InGa2As3 (indium gallium arsenide) (C222_1), (110) surface, 5.5 Å film by DFT (PBEsol) => surface energy 0.7 J/m2
Mg2Zn6S7Se (Cm), neutral S vacancy (site 4 of 7), 32-atom cell, from the pure elements by vdW-DF3-opt2 (remark: doubtful: it includes the strain energy of another functional's geometry) => formation energy 3.9 eV